First-principles data

Task: estimate the r2SCAN result for CsGaCdBr6 in P312 (remark: doubtful).
Answer: hole effective mass m_h* harmonically averaged over directions 2.019 m0

Q: What does r2SCAN give for monoclinic Cu2ZnY2Se5 in Cm (remark: doubtful)?
A: The hole effective mass m_h* harmonically averaged over directions is 1.176 m0.

Task: estimate the r²SCAN+D3(BJ) result for orthorhombic YBO2S in Cmc2_1 (remark: doubtful).
Answer: hole effective mass m_h* harmonically averaged over directions 0.953 m0

Q: What does r2SCAN give for Al3AsSb2 in Imm2?
A: The hole effective mass m_h* harmonically averaged over directions is 0.227 m0.

Q: What does MS0 give for rhombohedral Ca2BiTaO6 in R-3?
A: The hole effective mass m_h* harmonically averaged over directions is 0.533 m0.

Task: estimate the vdW-DF3-opt2 result for trigonal Y2SSeH2 in P-3m1.
Answer: hole effective mass m_h* harmonically averaged over directions 0.236 m0, modulus of rigidity (Hill average) 71.54 GPa, VRH Young's modulus 170.1 GPa, elastic stiffness constant C11 190.3 GPa and elastic stiffness constant C12 48.65 GPa

Q: What does PBEsol give for Tl2Na2TiTe4 in C222?
A: The hole effective mass m_h* harmonically averaged over directions is 0.960 m0.

Task: estimate the r2SCAN result for trigonal Mg3CdZn2S6 in P3m1.
Answer: hole effective mass m_h* harmonically averaged over directions 0.668 m0